DFT results

With r2SCAN, we obtain for Ti5Ru4Pd (P4/mmm) a near-Fermi-level density of states (DOS, window half-width ≈ 0.4 eV) of 0.599 states/eV per atom.
Calculations on Ga3Al2N3SbAs (Cm) with SCAN+rVV10 (remark: doubtful) yield a near-Fermi-level density of states (DOS, window half-width ≈ 0.4 eV) of 0.099 states/eV per atom.
Calculations on Sc4Co5RhSn4 (Pm) with PBEsol yield a near-Fermi-level density of states (DOS, window half-width ≈ 0.4 eV) of 0.721 states/eV per atom and an alloy formation enthalpy from the R3m parent compounds Sc2Rh3Sn2 and Sc2Co3Sn2 of 4.208 meV/atom.
Calculations on BaLaNi2As2 (P-3m1) with HSE06 yield a near-Fermi-level density of states (DOS, window half-width ≈ 0.4 eV) of 0.307 states/eV per atom.
Calculations on Ge4Si9C (Cm) with AM05 yield a near-Fermi-level density of states (DOS, window half-width ≈ 0.4 eV) of 0.080 states/eV per atom.
With optB88-vdW, we obtain for WRuCu2Al6 (Amm2) a near-Fermi-level density of states (DOS, window half-width ≈ 0.4 eV) of 0.453 states/eV per atom.
With r2SCAN, we obtain for Ba2LaTi2O7 (I4/mmm) a near-Fermi-level density of states (DOS, window half-width ≈ 0.4 eV) of 0.299 states/eV per atom.
With r2SCAN, we obtain for Ni substituting for Co (site 4 of 4) in IrCo2 (P-3m1) (4.17% Ni) (remark: not the ground state) a near-Fermi-level density of states (DOS, window half-width ≈ 0.4 eV) of 0.893 states/eV per atom, an electron spin polarization in an energy window around EF of -34.66 %, a net spin magnetization integrated over the cell of 48.22 μ_B and a largest on-site spin moment of 2.054 μ_B.
Calculations on v_{Ir}^0 (next to 2 In and 10 Ir) in Ir7In (Fm-3m) (periodic cell with 32 atoms) with HSE06 yield a near-Fermi-level density of states (DOS, window half-width ≈ 0.4 eV) of 0.529 states/eV per atom.
Calculations on Ta2NbAg6 (R-3m) with vdW-DF-C09 yield a near-Fermi-level density of states (DOS, window half-width ≈ 0.4 eV) of 0.397 states/eV per atom.
Calculations on Si_{Al} (12-fold site) in Al3C (R-3m) (sublattice concentration 1/21) with WC yield a near-Fermi-level density of states (DOS, window half-width ≈ 0.4 eV) of 0.227 states/eV per atom.
Calculations on v_{Te}^0 (site 4 of 4) in In5GaTe4Se2 (P3m1) (periodic cell with 36 atoms) with r2SCAN yield a near-Fermi-level density of states (DOS, window half-width ≈ 0.4 eV) of 0.337 states/eV per atom.
Calculations on ScCoFeGe2 (I-4m2) with r2SCAN yield a near-Fermi-level density of states (DOS, window half-width ≈ 0.4 eV) of 0.640 states/eV per atom.
Calculations on ZnWF6 (R-3) with AM05 yield a near-Fermi-level density of states (DOS, window half-width ≈ 0.4 eV) of 1.006 states/eV per atom.
With r²SCAN+rVV10, we obtain for Co_{Ge}^0 (next to 3 Co, 2 Ge and 6 Pd) in PdCoGe (P-62m) (periodic cell with 27 atoms) (remark: not the ground state) a near-Fermi-level density of states (DOS, window half-width ≈ 0.4 eV) of 0.514 states/eV per atom, an electron spin polarization in an energy window around EF of -60.79 %, a net spin magnetization integrated over the cell of 16.54 μ_B and a largest on-site spin moment of 2.117 μ_B.
Calculations on a neutral Al vacancy (8-fold site) in NbNi2Al3 (P4/mmm) (24-atom cell) with r2SCAN yield a near-Fermi-level density of states (DOS, window half-width ≈ 0.4 eV) of 0.492 states/eV per atom.
With HSE06, we obtain for C_{i}^0 in Ca3Pt2Ge3 (P21/m) (periodic cell with 32 atoms) a near-Fermi-level density of states (DOS, window half-width ≈ 0.4 eV) of 0.366 states/eV per atom.
With r2SCAN, we obtain for Ag2In (P-62m) (remark: doubtful: the k-mesh, or the interpolation on it, may be too coarse) a near-Fermi-level density of states (DOS, window half-width ≈ 0.4 eV) of 0.285 states/eV per atom.
With PBEsol, we obtain for NiAs-type ScTe (P63/mmc) a near-Fermi-level density of states (DOS, window half-width ≈ 0.4 eV) of 0.786 states/eV per atom.
Calculations on Ir substituting for Cu in Mg2NiCu (Fm-3m) (1 in 8) with PBEsol yield a near-Fermi-level density of states (DOS, window half-width ≈ 0.4 eV) of 0.456 states/eV per atom.
Calculations on a neutral Ru-on-Al antisite (8-fold site) in Ru2CoAl3 (P4/nmm) (24-atom cell) with LDA yield a near-Fermi-level density of states (DOS, window half-width ≈ 0.4 eV) of 0.674 states/eV per atom, an electron spin polarization in an energy window around EF of -0.23 % and a largest on-site spin moment of 0.547 μ_B.
Calculations on Nb_{Ir}^0 in TaNb5Ir2 (P-4m2) (periodic cell with 32 atoms) with HSE06 yield a near-Fermi-level density of states (DOS, window half-width ≈ 0.4 eV) of 0.490 states/eV per atom.
Calculations on C_{i}^0 in RhZn2Ga (P63/mmc) (periodic cell with 32 atoms) with PBEsol yield a near-Fermi-level density of states (DOS, window half-width ≈ 0.4 eV) of 0.295 states/eV per atom.
With PBEsol, we obtain for C_{N} (site 2 of 2) in Hf4ZnN3 (P63/mmc) (sublattice concentration 1/18) a near-Fermi-level density of states (DOS, window half-width ≈ 0.4 eV) of 0.360 states/eV per atom.
With HSE06, we obtain for v_{La}^0 in LaRhGa (P4/nmm) (periodic cell with 24 atoms) a near-Fermi-level density of states (DOS, window half-width ≈ 0.4 eV) of 0.523 states/eV per atom.
With r2SCAN, we obtain for v_{Si}^0 in LuAlSi (Cmcm) (periodic cell with 36 atoms) a near-Fermi-level density of states (DOS, window half-width ≈ 0.4 eV) of 0.290 states/eV per atom.
With HSE06, we obtain for Rh_{Te}^0 (site 1 of 2) in La4RhPtTe2 (P2/m) (periodic cell with 32 atoms) a near-Fermi-level density of states (DOS, window half-width ≈ 0.4 eV) of 0.504 states/eV per atom.
Calculations on Ta_{Zr} in Zr2TiIn (P4/mmm) (sublattice concentration 1/16) with r²SCAN+SOC yield a near-Fermi-level density of states (DOS, window half-width ≈ 0.4 eV) of 1.048 states/eV per atom.
Calculations on Pd_{Ni} (12-fold site) in MgNi3 (P-4m2) (Pd doping level: 11.1%) with HSE06 yield a near-Fermi-level density of states (DOS, window half-width ≈ 0.4 eV) of 0.571 states/eV per atom.
With HSE03, we obtain for HfZrCGe (P-6m2) a near-Fermi-level density of states (DOS, window half-width ≈ 0.4 eV) of 0.325 states/eV per atom.
Calculations on YNiSi (I41md) with AM05 yield a near-Fermi-level density of states (DOS, window half-width ≈ 0.4 eV) of 0.726 states/eV per atom.
With PBEsol, we obtain for Al_{Cu} (site 2 of 2) in BaCu3O4 (Cmmm) (sublattice concentration 1/12) a near-Fermi-level density of states (DOS, window half-width ≈ 0.4 eV) of 0.306 states/eV per atom, an electron spin polarization in an energy window around EF of -2.59 % and a largest on-site spin moment of 0.291 μ_B.